{"compound": "Cu(100), with half a layer of Cl in fourfold hollows (c(2×2))", "system": "reaction RuO4 → RuO3(Cl)* + O* (insertion of its Ru=O into the surface's bond to Cl, with what it took from the surface in brackets, in which further bonds part too), 1.01 nm² cell", "method": "RPBE//r2SCAN+rVV10", "remark": "not checked against measurements; other bonds change too", "final-state energy with products adsorbed, relative to reactants at infinite separation [eV]": 1.65}
{"compound": "TiN(111) capped with a complete NH layer in place of the next N layer", "system": "reaction N-H* + Hf(NEtMe)4 → N-Hf(NEtMe)3* + HNEtMe (Hf(NEtMe)4 = tetrakis(ethylmethylamido)hafnium), surface cell area 1.47 nm²", "method": "optB88-vdW//r2SCAN+rVV10", "remark": "not checked against measurements", "ΔE_rxn (separated reactants → separated products) [eV]": -1.51}
{"compound": "β-Si3N4(0001) with 6.0 OH and 6.0 NH per nm², carrying the product of O-H* + Ru(dmpd)2 → O-Ru(dmpd)* + Hdmpd", "system": "reaction Ru(dmpd)* + H2 → RuH* + Hdmpd, surface cell area 1.50 nm²", "method": "r2SCAN+rVV10", "remark": "not checked against measurements; the precursor's own reaction is doubtful; the slab has a lower form", "final-state energy with products adsorbed, relative to reactants at infinite separation [eV]": -0.19, "ΔE_rxn (separated reactants → separated products) [eV]": 2.68, "reaction energy including product desorption, relative to the separated reactants, with the surface annealed [eV]": 2.17, "gaseous product desorption energy [eV]": 2.87}
{"compound": "amorphous HfO2 with 6.7 OH per nm²", "system": "reaction [C4H9S]* + HfCpCl3 → Cl* + [C4H9S]Hf(C5H5)Cl2 (HfCpCl3 = trichloro(cyclopentadienyl)hafnium) at a full inhibitor layer of butanethiol (bound by BuSH + OH* → C4H9S* + H2O; 3.3 per nm²), less one molecule per cell,, 1.19 nm² cell", "method": "HSE06-D3(BJ)//r2SCAN+rVV10", "remark": "not checked against measurements; one patch of a glass that a learned potential made", "ΔE_rxn (separated reactants → separated products) [eV]": 0.71}
{"compound": "bare W(110)", "system": "reaction Mo(cht)(CO)3 → Mo(cht)(CO)2* + CO* (Mo(cht)(CO)3 = tricarbonyl(cycloheptatriene)molybdenum) at a full inhibitor layer of ethanol (bound by EtOH → C2H5O* + ½ H2; 6.7 per nm²), 1.48 nm² cell", "method": "r2SCAN+rVV10", "remark": "not checked against measurements; a spectator ligand has slipped on or left its metal; other bonds change too; the inhibitors move aside, over an unknown barrier", "final-state energy with products adsorbed, relative to reactants at infinite separation [eV]": 0.66}
{"compound": "a-SiO2 (4.1 OH/nm²)", "system": "reaction O-H* + HfCp(NMe2)3 → O-Hf(C5H5)(NMe2)2* + HNMe2 (HfCp(NMe2)3 = (cyclopentadienyl)tris(dimethylamido)hafnium) at a full inhibitor layer of (dimethylamino)dimethyl(octyl)silane (bound by SiMe2(nOct)(NMe2) + H* → SiC10H23* + C2H7N; 2.8 per nm²), less one molecule per cell,, surface cell area 1.45 nm²", "method": "rev-vdW-DF2//r2SCAN+rVV10", "remark": "not checked against measurements; one patch of a glass that a learned potential made; the reference layer relaxed to a lower form; the slab has a lower form", "final-state energy with products adsorbed, relative to reactants at infinite separation [eV]": -0.28}
{"compound": "a-WO3 surface (4.1 OH nm⁻²) representing the native oxide of tungsten", "system": "reaction C6H11* + H2O → C6H12O + H* at a full inhibitor layer of 3-hexyne (bound by hexyne + H* → C6H11*; 2.7 per nm²), surface cell area 1.46 nm²", "method": "optB88-vdW//r2SCAN+rVV10", "remark": "r2SCAN+rVV10 missed its lab check on layers' densities and losses; one patch of a glass that a learned potential made", "final-state energy with products adsorbed, relative to reactants at infinite separation [eV]": 0.00, "ΔE_rxn (separated reactants → separated products) [eV]": 0.57, "gaseous product desorption energy [eV]": 0.58}
{"compound": "H-terminated Ru(0001) with one H atom in every fcc hollow", "system": "reaction MoOCl4 → MoOCl3* + Cl*, surface cell area 1.01 nm²", "method": "rev-vdW-DF2//r2SCAN+rVV10", "remark": "not checked against measurements", "final-state energy with products adsorbed, relative to reactants at infinite separation [eV]": -0.16}
{"compound": "Ge(100)-(2×1), with one H on each dimer atom", "system": "reaction Ge-H* + HfCl4 → Ge-Cl* + HfHCl3, 1.28 nm² cell", "method": "ωB97M-V//r2SCAN+rVV10", "remark": "not checked against measurements", "final-state energy with products adsorbed, relative to reactants at infinite separation [eV]": 0.42, "ΔE_rxn (separated reactants → separated products) [eV]": 1.25, "gaseous product desorption energy [eV]": 0.84}
{"compound": "bare Co(0001)", "system": "reaction C2H5O* → C2H5* + O* at a full inhibitor layer of ethanol (bound by EtOH → C2H5O* + ½ H2; 5.4 per nm²), 1.47 nm² cell", "method": "r2SCAN+rVV10", "remark": "this method missed its lab check on layers' densities and losses; the products may lie far above their lowest places", "reaction energy to the adsorbed products [eV]": 0.30}
{"compound": "bare NiAl(110) surface", "system": "reaction Hf(NEtMe)4 → C12H31HfN4* + H* (by C-H scission; Hf(NEtMe)4 = tetrakis(ethylmethylamido)hafnium), surface cell area 0.92 nm²", "method": "rev-vdW-DF2//r2SCAN+rVV10", "remark": "not checked against measurements", "final-state energy with products adsorbed, relative to reactants at infinite separation [eV]": -1.43}
{"compound": "disordered RuO2 adlayer on Ru(0001) with surface OH coverage of 3.8 per nm² (model of native RuOx on Ru)", "system": "reaction RuCpEt(CO)2 → C9H9O2Ru* + H* (by C-H scission; RuCpEt(CO)2 = dicarbonyl(cyclopentadienyl)(ethyl)ruthenium), surface cell area 1.57 nm²", "method": "r2SCAN+rVV10", "remark": "not checked against measurements; one patch of a glass that a learned potential made", "final-state energy with products adsorbed, relative to reactants at infinite separation [eV]": -1.74}